Task: estimate the r2SCAN+rVV10 result for KZn2TlSb2 in P-3m1.
Answer: EFG V$_{zz}$ (K) -0.67 ×10²¹ V/m², EFG asymmetry parameter η at the K site 0.00, K quadrupolar coupling constant C$_Q$ (absolute value) 0.970 MHz, highest nuclear quadrupole resonance frequency of potassium 0.485 MHz, EFG V$_{zz}$ (Zn) 10.9 ×10²¹ V/m² and EFG asymmetry parameter η at the Zn site 0.00

Q: What does r²SCAN give for YMn9Fe3 in C2/m?
A: The EFG V$_{zz}$ (Y) is 3.10 ×10²¹ V/m² and the EFG asymmetry parameter η at the Y site is 0.02.

Task: estimate the r²SCAN result for 2H-YCuO2 in P63/mmc.
Answer: EFG V$_{zz}$ (O) 4.63 ×10²¹ V/m², EFG asymmetry parameter η at the O site 0.00, O quadrupolar coupling constant C$_Q$ (absolute value) 2.86 MHz and highest nuclear quadrupole resonance frequency of oxygen 0.859 MHz

Q: What does r2SCAN+U give for NiCrTeO$_6$ in P$\bar{3}$1c?
A: The EFG V$_{zz}$ (Ni) is -0.18 ×10²¹ V/m², the EFG asymmetry parameter η at the Ni site is 0.00, the Ni quadrupolar coupling constant C$_Q$ (absolute value) is 0.720 MHz, the highest nuclear quadrupole resonance frequency of nickel is 0.360 MHz, the EFG V$_{zz}$ (Cr) is 9.54 ×10²¹ V/m² and the EFG asymmetry parameter η at the Cr site is 0.00.

Task: estimate the r²SCAN result for KGdP2O7·2H2O in P21/c.
Answer: EFG V$_{zz}$ (K) -2.76 ×10²¹ V/m², EFG asymmetry parameter η at the K site 0.29, K quadrupolar coupling constant C$_Q$ (absolute value) 4.03 MHz, highest nuclear quadrupole resonance frequency of potassium 2.04 MHz, EFG V$_{zz}$ (Gd) 7.43 ×10²¹ V/m² and EFG asymmetry parameter η at the Gd site 0.32

Task: estimate the r²SCAN result for AgBePO4 in I-4.
Answer: EFG V$_{zz}$ (Ag) 5.92 ×10²¹ V/m², EFG asymmetry parameter η at the Ag site 0.00, EFG V$_{zz}$ (Be) 0.00 ×10²¹ V/m², EFG V$_{zz}$ (P) -0.24 ×10²¹ V/m², EFG asymmetry parameter η at the P site 0.00 and EFG V$_{zz}$ (O) 9.25 ×10²¹ V/m²

Task: estimate the r²SCAN result for BaAgF$_4$ in Cmcm.
Answer: EFG V$_{zz}$ (Ag) -4.38 ×10²¹ V/m², EFG asymmetry parameter η at the Ag site 0.36, EFG V$_{zz}$ (Ba) 11.2 ×10²¹ V/m², EFG asymmetry parameter η at the Ba site 0.53, Ba quadrupolar coupling constant C$_Q$ (absolute value) 63.9 MHz and highest nuclear quadrupole resonance frequency of barium 33.4 MHz

Q: What does r²SCAN give for LiIO3 in P42/n?
A: The EFG V$_{zz}$ (Li) is 0.083 ×10²¹ V/m², the EFG asymmetry parameter η at the Li site is 0.73, the Li quadrupolar coupling constant C$_Q$ (absolute value) is 0.081 MHz, the highest nuclear quadrupole resonance frequency of lithium is 0.044 MHz, the EFG V$_{zz}$ (I) is -54.7 ×10²¹ V/m² and the EFG asymmetry parameter η at the I site is 0.03.